Computed values

a-SiO2 (4.1 OH/nm²), band of the O-H stretch of hydrogen-bonded OH bonded to Si (the 3rd highest in wavenumber of 3 such; one mode per cell) at the reacting site after the step O-H* + SiMe3(OEt) → O-SiMe2(OEt)* + CH4, 1.5 nm² supercell
functional: r2SCAN+rVV10
remark: such values missed their lab check in r2SCAN+rVV10; one small patch, and a learned potential made the glass; the product may have lower forms; rough for a hydrogen-bonded group
fundamental frequency in the Morse oscillator model: 2922 cm⁻¹

amorphous Si3N4 with 4.3 NH2 and 4.3 NH per nm², band of the symmetric N-H stretch of weakly hydrogen-bonded NH2 bonded to Si (one mode per cell) at the reacting site before the step N-H* + HfCl4 → N-HfCl3* + HCl, 1.2 nm² cell
functional: r2SCAN+rVV10
remark: such values missed their lab check in r2SCAN+rVV10; one small patch, and a learned potential made the glass; rough for a hydrogen-bonded group
fundamental frequency in the Morse oscillator model: 3282 cm⁻¹